First-principles data

Compound & Space group & Method & Shear modulus [GPa] & Young's modulus [GPa] & measured \\
\hline
Hg2CdSe3 & Imm2 & r2SCAN+rVV10 & 13 & 36 & - \\
rhombohedral Mn₂FeTaO₆ & #146 & r2SCAN+U & 76 & 200 & - \\
Mg2RuSn & P63/mmc & r²SCAN & 38 & 101 & - \\
Fe2Co3Ga & P-62m & r²SCAN & 51 & 141 & - \\
orthorhombic V₃GeC & #63 & r²SCAN & 106 & 272 & - \\
monoclinic Mg₂Si₂SbP₃ & #5 & r²SCAN & 33 & 84 & - \\
monoclinic Ga₄SnO₈ & #12 & r²SCAN & 73 & 190 & - \\
orthorhombic KVO₂(SO₄) & #19 & r2SCAN+U & 16 & 40 & - \\
Ti2Zn2Al & I4/mmm & r²SCAN & 64 & 162 & - \\
orthorhombic Ca₄Cu₃Ga & #25 & GGA-PBEsol & 18 & 48 & - \\
CaPtP & P63/mmc & r2SCAN+rVV10 & 43 & 114 & - \\
trigonal tellurium & #152 & r2SCAN+rVV10 & 16 & 39 & shear modulus = 16 GPa (trigonal), Young's modulus = 41.2 GPa (291 K) \\
alpha-copper arsenate & #14 & r2SCAN+U & 51 & 133 & - \\
tetragonal Al₂BiSb & #122 & r2SCAN+rVV10 & 29 & 74 & - \\
orthorhombic PtSi₂ & #58 & r²SCAN & 80 & 205 & - \\
α-La₂W₂O₉ & - & r²SCAN & 43 & 112 & - \\
tetragonal ErCr₄Al₈ & #139 & r²SCAN & 87 & 202 & - \\
Y2AsO & Pmmn & r²SCAN & 51 & 129 & - \\
hexagonal Sc3In & P63/mmc & r²SCAN & 43 & 107 & - \\
monoclinic SrLaO₂(O₂) & #8 & r²SCAN & 27 & 71 & - \\
In5P3S3 & Pmm2 & r2SCAN+rVV10 & 18 & 46 & - \\
TaMn3Ni12 & Im-3m & r²SCAN & 100 & 257 & - \\
tetragonal Re₂AlSi₃ & #99 & r²SCAN & 153 & 377 & - \\
pseudobrookite Sc₂TiO₅ & - & r2SCAN+U+rVV10 & 69 & 184 & - \\